DFT results

Task: estimate the PET-OMat-S+D3(BJ) (machine-learned potential) result for ScAlCl6 (R3, no. 146) (remark: without LO-TO splitting).
Answer: highest phonon wavenumber at q = 0 (without LO–TO splitting) 393 cm-1

Q: What does PET-OMat-S (machine-learned potential) give for NbTa3O8 (P2/m, no. 10) (remark: without LO-TO splitting)?
A: The highest phonon wavenumber at q = 0 (without LO–TO splitting) is 705 cm-1.